1T-HfSe2 [P-3m1], temperature: 300; Boltzmann equation in PET-MAD, on a structure that the potential relaxed and DFT didn't; κC/(κP + κC) at 300 K (phonon BTE, ML potential) 1 %; fraction of the scattering of heat-carrying phonons arising from four-phonon (4ph) processes at 300 K in a Boltzmann transport calculation with a machine learning interatomic potential (MLIP) 12 %; cutoff MFP giving half of the total lattice thermal conductivity at 300 K by the BTE with a machine-learned force field 59.2 nm
CaHg₂TeO₆ [P2₁/c, No. 14], temperature: 300; Boltzmann equation in PET-MAD, on a structure that the potential relaxed and DFT didn't; κC/(κP + κC) at 300 K (phonon BTE, ML potential) 21 %; fraction of the scattering of heat-carrying phonons arising from four-phonon (4ph) processes at 300 K in a Boltzmann transport calculation with a machine learning interatomic potential (MLIP) 13 %; cutoff MFP giving half of the total lattice thermal conductivity at 300 K by the BTE with a machine-learned force field 21.3 nm
Na₂SrCdAs₂ [Pmc2₁, No. 26], temperature: 300; Boltzmann equation in PET-MAD, on a structure that the potential relaxed and DFT didn't; κC/(κP + κC) at 300 K (phonon BTE, ML potential) 21 %; fraction of the scattering of heat-carrying phonons arising from four-phonon (4ph) processes at 300 K in a Boltzmann transport calculation with a machine learning interatomic potential (MLIP) 11 %; cutoff MFP giving half of the total lattice thermal conductivity at 300 K by the BTE with a machine-learned force field 9.2 nm
LuTaN₂ [R3m, No. 160], temperature: 300; Boltzmann equation in PET-MAD, on a structure that the potential relaxed and DFT didn't; κC/(κP + κC) at 300 K (phonon BTE, ML potential) 0.0 %; fraction of the scattering of heat-carrying phonons arising from four-phonon (4ph) processes at 300 K in a Boltzmann transport calculation with a machine learning interatomic potential (MLIP) 15 %; cutoff MFP giving half of the total lattice thermal conductivity at 300 K by the BTE with a machine-learned force field 133.0 nm
SrTeS3 [P212121], temperature: 300; Boltzmann equation in PET-MAD, on a structure that the potential relaxed and DFT didn't; κC/(κP + κC) at 300 K (phonon BTE, ML potential) 40 %; fraction of the scattering of heat-carrying phonons arising from four-phonon (4ph) processes at 300 K in a Boltzmann transport calculation with a machine learning interatomic potential (MLIP) 11 %; cutoff MFP giving half of the total lattice thermal conductivity at 300 K by the BTE with a machine-learned force field 3.3 nm
K₂BaP₂ [P6₃/mmc, No. 194], temperature: 300; Boltzmann equation in PET-MAD, on a structure that the potential relaxed and DFT didn't; κC/(κP + κC) at 300 K (phonon BTE, ML potential) 3 %; fraction of the scattering of heat-carrying phonons arising from four-phonon (4ph) processes at 300 K in a Boltzmann transport calculation with a machine learning interatomic potential (MLIP) 7 %; cutoff MFP giving half of the total lattice thermal conductivity at 300 K by the BTE with a machine-learned force field 37.7 nm
Pb₂MgMoO₆ [Pmn2₁, No. 31], temperature: 300; Boltzmann equation in PET-MAD, on a structure that the potential relaxed and DFT didn't; κC/(κP + κC) at 300 K (phonon BTE, ML potential) 37 %; fraction of the scattering of heat-carrying phonons arising from four-phonon (4ph) processes at 300 K in a Boltzmann transport calculation with a machine learning interatomic potential (MLIP) 14 %; cutoff MFP giving half of the total lattice thermal conductivity at 300 K by the BTE with a machine-learned force field 4.3 nm
SrHfO₃ [Pnma, No. 62], temperature: 300; Boltzmann equation in PET-MAD, on a structure that the potential relaxed and DFT didn't; κC/(κP + κC) at 300 K (phonon BTE, ML potential) 12 %; fraction of the scattering of heat-carrying phonons arising from four-phonon (4ph) processes at 300 K in a Boltzmann transport calculation with a machine learning interatomic potential (MLIP) 9 %; cutoff MFP giving half of the total lattice thermal conductivity at 300 K by the BTE with a machine-learned force field 8.6 nm